* the reaction SiI2* → SiI* + I* on Co/Si-terminated CoSi2(110): r2SCAN+rVV10//rev-vdW-DF2 (remark: not checked against measurements; an adsorbate has partly split) ΔE_rxn (species adsorbed separately) -0.93 eV
* reaction Ru(Me-amd)(CO)* → Ru(Me-amd)* + CO* on Al/Ru-terminated RuAl(110), Me-amd: N,N'-dimethylacetamidinate: r2SCAN+rVV10//rev-vdW-DF2 (remark: this method puts whole depositions too far uphill; the slab's lower magnetic state isn't used) ΔE_rxn (species adsorbed separately) -0.06 eV
* CH2C(O)CHC(C)O(ads) → CH2C(O)CHCO(ads) + C(ads) on Rh(100): r2SCAN+rVV10//rev-vdW-DF2 (remark: not checked against measurements) ΔE_rxn (species adsorbed separately) -1.30 eV
* F-transfer step from adsorbed CF3C(O)O to the Ir(100) surface, CF3C(O)O* → CF2C(O)O* + F*: optB88-vdW//rev-vdW-DF2 (remark: not checked against measurements) ΔE_rxn (species adsorbed separately) -0.02 eV
* elementary step CH3CH2OH(ad) → CH3CHOH(ad) + H(ad) on acac-modified Ru(0001) (ligand density 2.5 nm⁻²), 1.59 nm² cell, acac: acetylacetonate: r2SCAN+rVV10//rev-vdW-DF2 (remark: not checked against measurements) ΔE_rxn (species adsorbed separately) 0.09 eV
* cleavage of the Al(C2H5)–acac bond of adsorbed Al(C2H5)(acac) on the Al-terminated (100) surface of NiAl, acac: acetylacetonate: rev-vdW-DF2 (remark: this method puts whole depositions too far uphill) ΔE_rxn (species adsorbed separately) 0.06 eV
* Ge(100)-2×1 with each dimer capped by one OH and one H and all OH aligned along one side of the row, etch step (*Ge)2(*GeH)Ge(OH) + HCl(g) → (*Ge)2GeCl(OH) + *GeH2 (HCl breaking the Ge-Ge dimer bond), at the Ge coordinated before reaction to one O (1.80 Å) and three Ge (2.44, 2.45, 2.51 Å), the 2.51 Å bond breaking, 1.28 nm² cell: RPBE//r2SCAN+rVV10 (remark: not checked against measurements) product energy minus the sum of the isolated reactant energies -0.07 eV
* a-SiO2 at a surface coverage of 4.1 OH/nm², reaction O-H* + O-Al(acac)2* → (O)2Al(acac)* + Hacac (later ligand exchange; following O-H* + Al(acac)3 → O-Al(acac)2* + Hacac; the grafted Al is bonded to one O of the surface), 1.45 nm² supercell: rev-vdW-DF2//r2SCAN+rVV10 (remark: not checked against measurements; one patch of a glass that a learned potential made) ΔEr (to separated products, best site found) 1.57 eV